DFT results

## CdMnOS (Pmmn, orthorhombic), ++−− spin pattern
r2SCAN meta-GGA results
net spin moment: 0.00 μB per atom

## CoPtRhTa (Pmmm, orthorhombic), +0.5% uniaxial deformation along [001]
r2SCAN meta-GGA results
net spin moment: 0.23 μB per atom

## Ba2O6RuSr (Fm-3m, cubic)
PBEsol+SOC results
net spin moment: 0.19 μB per atom

## CoCu4In3 (P3m1)
SCAN+rVV10 results
net spin moment: 0.24 μB per atom

## Cu3MnZn4 (P4/mmm, tetragonal), -1.5% biaxial strain parallel to (100)
MS1 results
net spin moment: 0.34 μB per atom

## FeRuPt4Ni4 (P4mm), +1.5% biaxial strain in the (110) plane
mBEEF results
net spin moment: 0.76 μB per atom

## CrPd2Te4 (C2/m, monoclinic), parallel spin alignment
r2SCAN meta-GGA results
remark: doubtful
net spin moment: 0.41 μB per atom

## Cr3Cu2SbSe8 (R-3m, rhombohedral), magnetic ordering: UUD
OFR2 results
net spin moment: 0.20 μB per atom

## Ca2MnO3 (Immm, orthorhombic), +3.6% [010] uniaxial strain, lateral dimensions fixed
DFT (PBEsol) results
net spin moment: 0.00 μB per atom

## Al3Co3CuRu (P4mm, tetragonal)
r2SCAN+rVV10 results
net spin moment: 0.54 μB per atom

## CoCu10FePd4 (C2/m, monoclinic)
HSE12s results
net spin moment: 0.38 μB per atom

## Ir3Co4 (Immm), at 3 GPa
r2SCAN meta-GGA results
net spin moment: 1.43 μB per atom